{"formula": "RuH(PF3)3 adsorbate on Ru(0001)", "xc": "RPBE//rev-vdW-DF2", "remark": "the same calculation in rev-vdW-DF2 missed its lab check; some starts fell apart, so it may be short-lived", "formation energy ΔE_f with respect to solid ruthenium and gaseous HF, PH3 and H2 [eV]": -5.15}